Calculated properties

Au2CuSn3 (P63/mmc), -0.75% biaxial strain in the (0001) plane; PET-MAD-S 1.6 (machine-learned potential); E_strain 1.064 meV atom⁻¹; average of the two in-plane principal stresses (tension taken as positive) -1.054 GPa
Ba4Ta2O9 (No. 176), +1.2% biaxial strain in the (0001) plane; r2SCAN; E_strain 2.282 meV atom⁻¹; average of the two in-plane principal stresses (tension taken as positive) 1.721 GPa
B31 NiSi, -1.2% biaxial strain in the (001) plane; MACE-MPA-0 (machine-learned potential); E_strain 2.903 meV atom⁻¹; average of the two in-plane principal stresses (tension taken as positive) -3.270 GPa
Ta3Ge4Si2 (No. 5), +2.25% shear strain between [010] and [001]; PET-OMat-S (machine-learned potential); E_strain 2.389 meV atom⁻¹; shearing stress (τ) 2.185 GPa
rhombohedral BaTiO3 (No. 160), +1.5% biaxial strain in the (0001) plane; PBEsol; E_strain 5.211 meV atom⁻¹; average of the two in-plane principal stresses (tension taken as positive) 4.508 GPa
Ni3CuAl4 (P4/mmm), +1.5% uniaxial strain along [001]; PET-OMat-S (machine-learned potential); E_strain 0.735 meV atom⁻¹; axial stress under uniaxial loading (tensile positive) 1.190 GPa
ordered In0.5Al0.5P (No. 160), -1% biaxial strain in the (0001) plane; PET-OMat-S (machine-learned potential); E_strain 2.173 meV atom⁻¹; average of the two in-plane principal stresses (tension taken as positive) -1.516 GPa
Ge5Si (P-3m1), -2% biaxial strain in the (0001) plane; LDA; E_strain 11.24 meV atom⁻¹; average of the two in-plane principal stresses (tension taken as positive) -4.350 GPa